[r2SCAN-D4/SMD//B3LYP-D4 with no outer waters and a literature proton hydration energy] ionic dissociation of H2CO3 in liquid H2O yielding HCO3⁻ + H⁺, ligand, in any protonation state: carbonate (remark: the same calculation in ωB97M-V/SMD missed its lab check; the method's mean absolute error on like measurements is 3.4 log units): −log Ka at 25 °C = 3.5
[ωB97M-V/SMD//B3LYP-D4 with no outer waters and a literature proton hydration energy] reaction [Cu(C2H7O7P2)(H2O)4]⁺ ⇌ [Cu(C2H6O7P2)(H2O)3] + H2O + H⁺ in aqueous solution, ligand, in any protonation state: 1-hydroxyethane-1,1-diphosphonate (remark: this method missed its lab check; the method's mean absolute error on like measurements is 4.1 log units): −log Ka at 25 °C = -5.9, ΔG° of reaction at 25 °C = -33.6 kJ/mol
[ωB97M-V/C-PCM//B3LYP-D4 with no outer waters and a literature proton hydration energy] the aqueous equilibrium HF ⇌ F⁻ + H⁺ (remark: the same calculation in ωB97M-V/SMD missed its lab check): −log Ka at 25 °C = 11.6
[r2SCAN-D4/SMD//B3LYP-D4 with no outer waters and a literature proton hydration energy] deprotonation of [Hf(C4H3O6)(OH)(H2O)3] in water to give [Hf(C4H3O6)(OH)2(H2O)]⁻, H2O and H⁺, ligand, in any protonation state: L-tartrate (remark: the same calculation in ωB97M-V/SMD missed its lab check; the method's mean absolute error on like measurements is 4.0 log units): −log Ka at 25 °C = 1.6
[r2SCAN-D4/SMD//B3LYP-D4 with 12 explicit outer waters] the aqueous equilibrium [Zn(C2H7O7P2)(H2O)4]⁺ ⇌ [Zn(C2H6O7P2)(H2O)4] + H⁺, ligand, in any protonation state: 1-hydroxyethane-1,1-diphosphonate (remark: the same calculation in ωB97M-V/SMD missed its lab check; the method's mean absolute error on like measurements is 2.6 log units): −log Ka at 25 °C = 2.0
[r2SCAN-D4/SMD//B3LYP-D4 with no outer waters and a literature proton hydration energy] reaction [Ru(NH3)(H2O)5]³⁺ ⇌ [Ru(NH3)(OH)(H2O)4]²⁺ + H⁺ in aqueous solution (remark: the same calculation in ωB97M-V/SMD missed its lab check; the method's mean absolute error on like measurements is 4.0 log units): −log Ka at 25 °C = -6.4
[r2SCAN-D4/SMD//B3LYP-D4 with 12 explicit outer waters] [RuO(H2O)5]2+ = [Ru(OH)3(H2O)3]+ + H+ (aqueous) (remark: the same calculation in ωB97M-V/SMD missed its lab check; the method's mean absolute error on like measurements is 2.6 log units): −log Ka at 25 °C = -2.8
[LC-ωPBE-D3(BJ)/SMD//B3LYP-D4 with no outer waters and a literature proton hydration energy] acid dissociation [Fe(C3H2O4)(H2O)4]⁺ ⇌ [Fe(C3H2O4)(OH)(H2O)3] + H⁺ in water, ligand, in any protonation state: malonate (remark: the same calculation in ωB97M-V/SMD missed its lab check; the method's mean absolute error on like measurements is 4.1 log units): −log Ka at 25 °C = 2.2